Computed values

Calculations on Sc3CoGa3Sn2 (P-62m) with MACE-MPA-0 (machine-learned potential) yield a second-order elastic constant C44 of 55.32 GPa, a Poisson's ratio (Hill) of 0.306, a polycrystalline longitudinal sound velocity of 4.462 km s⁻¹, a polycrystalline shear wave velocity of 2.357 km s⁻¹ and an elastic-constant Debye temperature T_D of 292.3 K.
Calculations on PtFe5 (P-1) with HSE12s (remark: doubtful: the cell isn't fully relaxed) yield an average DOS within approximately ±0.4 eV of the Fermi level of 0.299 states/eV per atom, a spin polarisation near the Fermi level of -21.67 % and a highest spin moment of any atom of 3.431 μB.
With r2SCAN+D4+SOC, we obtain for neutral Vac(S) (site 1 of 3) in Zn6S5Se (C222) (supercell size: 24 atoms, reference: pure elements) (remark: doubtful: it includes the strain energy of another functional's geometry) an E_f of 4.44 eV.
With r2SCAN+D3(BJ), we obtain for B(C) (next to 1 Hf and 5 Ti) in Hf2Ti3C4 (C2/m) (substituted fraction x = 1/12) an average DOS within approximately ±0.4 eV of the Fermi level of 0.265 states/eV per atom.